Simulation summary

Crystal	Case	Functional	Remark	Lowest segregation energy E_seg,min with respect to the most stable solute site in bulk Ir (negative if bound) [eV]
Ti at the Σ3(111)[1-10] coherent twin boundary in fcc Ir	1.3 solute atoms per nm²	RPBE	the same calculation in r2SCAN missed its lab check	-0.12